Simulation summary

formula & system & functional & remark & result \\
\hline
OH/H-terminated Ge(100)-(2×1) (one of each per dimer, all OH on the same side of the dimer row) & C atom (in C9H21O3Ti; bonded to H, O and 2 C; one of 3 alike) of the adsorbed product of the step O-H* + Ti(OiPr)4 → O-Ti(OiPr)3* + iPrOH, surface coverage 0.78 nm⁻² & PBEsol ΔSCF on r²SCAN+rVV10 geometries & not checked against measurements; the product may have lower forms & core-level C 1s binding-energy shift (relative to C bonded to H, O and 2 C in gaseous Ti(OiPr)4) -0.52 eV \\
amorphous In-Ga-Zn oxide (In:Ga:Zn = 2:1:1) & O atom (bonded to 2 In, 1 Ga and 1 Zn; 3.29 Å from the defect) at an O vacancy (charge 0; the missing O was bonded to 2 In, 1 Ga and 1 Zn; nearest metals Ga at 2.2 Å, Zn at 2.2 Å, In at 2.3 Å, In at 2.6 Å and In at 3.0 Å) & r2SCAN meta-GGA & not checked against measurements; a learned potential made the glass; includes a lasting rearrangement of the glass; with the core hole its sign may differ & initial-state O 1s core-level shift (CLS) from the mean O binding energy in the defect-free film 0.12 eV; ΔE_B(O 1s, initial state) with respect to the same site in the defect-free cell 0.24 eV \\